DFT-HSE06 predicts that Cu2SiTe2Se (Cmc21) has an E_form of -0.2 eV per atom. linear response in r²SCAN gives Hf3BN2 (Immm) a λ_ep of 0.42. r²SCAN+rVV10 predicts that ZnSb2 (I4122) (remark: without scattering by electrons) has a κ_L along a at 300 K (BTE, r2SCAN) of 1.96 W/m·K, a component of the lattice thermal conductivity tensor along b at 300 K (DFT-r2SCAN, BTE) of 1.96 W/m·K, a c-axis lattice thermal conductivity at 300 K from the Boltzmann transport equation with r2SCAN of 2.71 W/m·K, a directionally averaged lattice thermal conductivity κ_l at 300 K for a monoisotopic composition (Peierls–Boltzmann equation, r2SCAN) of 2.22 W/m·K and a phonon thermal conductivity κ_ph in the direction where it is highest, from the Boltzmann equation with r2SCAN at 300 K of 2.71 W/m·K. DFT-r2SCAN predicts that SbO2(OH) (Fdd2) has an atomic volume of 14 A^3/atom.